At the PBEsol level, wurtzite AlN with In on 41.7% of the cation sites (stress-free, one quasi-random Al28In20N48 cell) shows an open-circuit longitudinal sound velocity along the c axis of 7.82 km s⁻¹.

According to HSE06 on r2SCAN+rVV10 geometries, polar orthorhombic (Pca21) Hf₀.₅Zr₀.₅O₂ with Ge on 6.25% of the cation sites (epitaxially strained to the (111) plane of the polar phase at -1% biaxial strain, in its own lowest-energy orientation, single Hf₁₅Zr₁₅Ge₂O₆₄ SQS) (remark: not checked against measurements) has a shift of the highest occupied level from its position in the polar Pca2_1 film, using anion alignment of 0.00 eV and a ΔE_CBM vs polar Pca21 film (anion alignment) of 0.00 eV.